Calculations on a neutral S atom on C's site in H-terminated (111) face of diamond (0.88 nm² supercell) with r2SCAN+rVV10 (remark: a carrier lies partly on the slab's underside; its electronic state is in doubt; the dopant has lost some of that site's bonds) yield a ⟨d(S–host)⟩ for S in atomic layer 3 of 1.72 angstrom.